First-principles data

formula, space group, case, method, remark, result
the reaction Ru(C2H4)F4* → RuF4* + C2H4* on Ru(0001), -, -, optB88-vdW//rev-vdW-DF2, this method puts whole depositions too far uphill, reaction energy (each species adsorbed separately) -0.13 eV
unimolecular decomposition of TaCl2Br(g) to TaCl2(g) and Br(g), -, -, r2SCAN-D4//ωB97X-D3(BJ), not checked against measurements; a ground state's spin is unsure, bond dissociation energy at 0 K 4.16 eV
Al3O3N in the amorphous state, -, "reaction Al-O + H2O → Al-OH + H-O of one molecule with one Al-O bond, at one 1.74 Å bond picked for a low transition state, with the attacked Al bonded to 3 O and 1 N, and the leaving O to 3 Al at angles of 117° and 126° to the bond", rev-vdW-DF2 on r2SCAN+rVV10 geometries, the same calculation in r2SCAN+rVV10 missed its lab check on reaction energies; a learned potential made the glass; other bonds change too; the search is unsure in glasses with a metal; the attacked bond doesn't fully break, "reaction energy (from the free gas and the empty glass, negative if favourable) 0.30 eV"
cubic CoSi2, "Fm-3m, #225", "freestanding 3.07 nm (111) film, 30 atomic layers, both faces Si-terminated and cut 0.77 Å above the next Co layer, with 8.2 F atoms/nm² adsorbed in an ordered layer on the top face, 300 K, current along [10-1], by projection on atomic spheres", DFT-r2SCAN, -, share of the ballistic conductance carried by surface states (over 75% of their weight within 5 Å of the surface) 3 %
TiN(001)/a-HfO2/a-SiO2/TiN(001) with 1.7 nm⁻² of excess O, -, added N atom (bonded to 1 Ti at 1.89 Å and 2 Hf at 1.96 to 2.07 Å; 2.0 Å into the amorphous HfO2 from the electrode's outer plane) at N on O's site (2.0 Å into the amorphous HfO2 from the electrode's outer plane) in a stack, r2SCAN ΔSCF, atoms' shifts narrowly missed their lab check; one small model of the interface, "core-level N 1s binding energy (from the Fermi level, calibrated to one measured line) 395.74 eV; core-level N 1s binding-energy shift (relative to the mean line inside the electrode without the defect) -1.44 eV"
gas-phase dissociative ionization e⁻ + Mo(allyl)(CO) → Mo(CO)⁺ + allyl + 2 e⁻, -, -, PBE0-D3(BJ)//ωB97X-D3(BJ), not checked against measurements; a ground state's spin is unsure, thermochemical threshold energy at 0 K 9.33 eV
one Pb atom on free-standing monolayer 1H-WS2 with one S vacancy in the upper face, -, -, RPBE on r2SCAN+rVV10 geometries, the same calculation in r2SCAN+rVV10 missed its lab check, "binding energy (at its deepest site, against the free atom, positive if bound) 1.98 eV; energy relative to the free atom (at the transition state for passing through) 6.66 eV; energy relative to an adatom on the pristine sheet (at its deepest site) -1.55 eV; energy relative to an adatom on the pristine sheet (at the transition state for passing through) 7.09 eV"
amorphous 2:1:3 indium-gallium-zinc oxide, -, "Zn atom (bonded to 5 O; 3.90 Å from the defect) at interstitial H (charge -1; as H on metal; nearest metals Zn at 1.6 Å, Zn at 1.7 Å, In at 2.9 Å, In at 3.1 Å and Zn at 3.3 Å)", DFT-r2SCAN, such values missed their lab check; a learned potential made the glass; usually not the lowest form at this charge, quadrupole coupling C_Q of ⁶⁷Zn 19.5 MHz; field-gradient asymmetry η 0.87
gaseous IrCp(PMe3), -, name: (cyclopentadienyl)(trimethylphosphine)iridium, binary-encounter-Bethe (BEB) theory on Hartree-Fock orbitals with an ωB97M-V threshold, not checked against measurements; Hartree-Fock's electronic state may differ from DFT's, "electron-impact ionization rate coefficient (Maxwellian electrons, kT = 2 eV) 2.3e-15 m³/s; electron-impact ionization rate coefficient (Maxwellian electrons, kT = 3 eV) 1.1e-14 m³/s; electron-impact ionization rate coefficient (Maxwellian electrons, kT = 5 eV) 5.4e-14 m³/s; electron-impact ionization rate coefficient (Maxwellian electrons, kT = 10 eV) 2.3e-13 m³/s"
bulk HfF4, C2/c, etch reaction HfF4(s) + PMe3(g) → HfF4(PMe3)(g), r2SCAN+rVV10, -, overall reaction energy per atom removed 1.73 eV
MoO(NH3)Cl4(ad) → MoO(HCl)(NH2)Cl3(ad) step on the Mo/N termination of β-Mo2N(001), -, -, harmonic transition-state theory on optB88-vdW//rev-vdW-DF2, the same calculation in rev-vdW-DF2 missed its lab check on barriers, log10 of the forward rate constant in s⁻¹ (200 °C) -6.7; log10 of the forward rate constant in s⁻¹ (300 °C) -3.6; log10 of the forward rate constant in s⁻¹ (400 °C) -1.3
oxygen vacancy in amorphous In–Ga–Zn–O (In:Ga:Zn = 2:3:1), -, "Fermi level at the conduction band minimum, against ½O2", DFT-r2SCAN, "a learned potential made the glass; not checked against measurements; some of its traps are shallow in r2SCAN, and may ionise in a larger cell", standard deviation over sites of the formation energy (charge 0) 0.45 eV
one Sn atom on free-standing monolayer h-BN with a single N vacancy, -, -, rev-vdW-DF2 on r2SCAN+rVV10 geometries, not checked against measurements, barrier to pass through the sheet from where it lands (from above) 5.27 eV; barrier to pass through the sheet from where it lands (from below) 5.27 eV
low-density a-InGaZnO4 model with ρ = 5.24 g·cm⁻³, -, "In atom (neighbours O at 2.11, 2.12, 2.14, 2.19, 2.24 and 2.36 Å; nearest metal Ga at 3.00 Å; 5.23 Å from the defect) at an O vacancy (charge +1; the missing O was bonded to 1 In and 2 Zn; nearest metals Zn at 1.7 Å, In at 2.2 Å, Zn at 2.3 Å, Zn at 3.7 Å and In at 4.0 Å)", DFT-r2SCAN, not checked against measurements; a learned potential made the glass; this method's Ga and In couplings were 30 to 70% too small in two measured radicals; the isotropic part lacks core polarization; this form is never the stable one in HSE06, isotropic ¹¹⁵In hyperfine coupling 104 MHz; principal ¹¹⁵In hyperfine value (smallest in size) 98.0 MHz; principal ¹¹⁵In hyperfine value (middle in size) 100 MHz; principal ¹¹⁵In hyperfine value (largest in size) 113 MHz
single Cu atom on free-standing monolayer 1H-TaS2 with a single Ta vacancy, -, -, RPBE on rev-vdW-DF2 geometries, not checked against measurements; a trap on the path costs more to leave; leaving the opening costs more, barrier to pass through the sheet from where it lands 0.02 eV
"Mo (110), bare", -, "trimethylindium adsorbed on a full inhibitor layer of aniline (bound by aniline → C6H6N* + ½ H2; 2.6 per nm²), 1.54 nm² cell", transition-state theory on optB88-vdW//r2SCAN+rVV10, not checked against measurements; its electronic state is in doubt; with estimated vibrations, Arrhenius activation energy of molecular desorption (250 °C) 0.72 eV; log10 of the rate constant of molecular desorption in s⁻¹ (150 °C) 7.7; log10 of the rate constant of molecular desorption in s⁻¹ (250 °C) 9.4; log10 of the rate constant of molecular desorption in s⁻¹ (350 °C) 10.5
gaseous GeMe(OMe), -, name: methoxo(methyl)germanium, ωB97M-V//ωB97X-D3(BJ), -, Ge 4p share of the extra electron's orbital in the relaxed anion 88 %; O 2p share of the extra electron's orbital in the relaxed anion 6 %; root-mean-square radius of the extra electron's orbital in the relaxed anion 2.2 Å
"substrate-free ZrO2 film 8 cation layers thick, cut parallel to the (110) plane of the monoclinic P21/c crystal", -, bare, r2SCAN+rVV10, not checked against measurements; the k-mesh can miss a band edge, "electron affinity (from the bulk band edge, mean of both faces) 1.94 eV"
transition state of the gas-phase ligand exchange Ru(EtCp)(dmpd) + Al(CH3)3 → Ru(dmpd)(CH3) + Al(EtCp)(CH3)2, -, "singlet path, step 1 of 2; dmpd: 2,4-dimethylpentadienyl", ωB97X-D3(BJ), -, magnitude of the imaginary frequency 135 cm-1; total Hirshfeld charge on the first reactant's atoms 0.28 e
Me2AlCl on Si(111) whose top Si atoms each carry one H, -, "coverage 0.87 per nm², intact", RPA@PBEsol//r2SCAN+rVV10, "not checked against measurements; counts from the monomer, though the vapour can be largely dimers", adsorption energy (negative if bound) -0.33 eV
a-Si3N4 slab terminated by NH2 (4.3 nm⁻²) and NH (4.3 nm⁻²), -, "reaction [C4H8O]* + Ru(chd)(CO)3 → [C4H8O]Ru(chd)(CO)2* + CO (Ru(chd)(CO)3 = tricarbonyl(1,3-cyclohexadiene)ruthenium) at a full inhibitor layer of butanal (bound by butanal → C4H8O*; 0.9 per nm²), 1.16 nm² cell, gas at 10 Pa", transition-state theory on r2SCAN+rVV10, "not checked against measurements; a structure isn't fully relaxed; from a constrained structure, not a true saddle; its edge-sharing tetrahedra may be unusually reactive; one patch of a glass that a learned potential made; the slab has a lower form; with estimated vibrations", log10 of the prefactor of the reaction from the adsorbed state in s⁻¹ (250 °C) 13.1; log10 of the rate constant of the reaction from the adsorbed state in s⁻¹ (250 °C) -26.2
m-phase HfO2(010) film between TiN(001) contacts, -, Hf atom (bonded to 5 O at 1.99 to 2.21 Å and 1 N at 2.17 Å; bonded to the added O; 2.2 Å into the monoclinic HfO2(010) from the electrode's outer plane) at interstitial O (2.1 Å into the monoclinic HfO2(010) from the electrode's outer plane) in a stack, DFT-r2SCAN, "one small model of the interface; the stack has a lower, rebuilt form; includes a wider rearrangement of the stack; atoms move off their sites", Bader charge of Hf (ground state) 2.59 e; gain of electrons on the atom with a core hole (in the bands within about 1 eV of the Fermi level) 0.55
gas-phase reaction between TaBr5 and SiF2 yielding the insertion product Ta(SiBrF2)Br4, -, -, PW6B95-D3(BJ)//ωB97X-D3(BJ), the same calculation in ωB97M-V missed its lab check on transition metals' reaction enthalpies, reaction enthalpy at 298 K -116.5 kJ/mol
"HfO2 in the antipolar orthorhombic phase, space group Pbca (No. 61)", -, "clamped to the polar phase's (011) plane at -1% biaxial strain, in its own lowest orientation", r2SCAN+rVV10, not checked against measurements, energy relative to the polar Pca21 film -22.5 meV per formula unit